Task: estimate the PBEsol result for Cs2KHSe2O8 in C2/m, monoclinic (remark: doubtful: the cell and its end members may not have kept one structure).
Answer: alloy formation enthalpy from the C2/m parent compounds Cs3HSe2O8 and K3HSe2O8 2.118 meV atom⁻¹